Computed values

amorphous InGaZnO4 of low density (5.53 g/cm³), O atom (neighbours Ga at 1.81 Å (which has 4 O), Zn at 1.92 Å (4 O), In at 2.17 Å (4 O); 3.32 Å from the defect) at an O vacancy (charge 0; the missing O was bonded to 2 In and 1 Ga; nearest metals In at 1.5 Å, Ga at 1.7 Å, In at 2.5 Å, Zn at 3.2 Å and In at 3.5 Å), 1 eV broadening, energy scale calibrated to ZnO's measured peak / LAK with a full core hole on r2SCAN geometries (remark: not checked against measurements; a learned potential made the glass) / peak absorption cross section at the oxygen K edge (1st peak out of 3): 1.10 Mb / σ_peak (O K-edge, 2nd of 3 peaks): 0.57 Mb / O K-edge NEXAFS cross section at the 3rd of 3 maxima: 0.53 Mb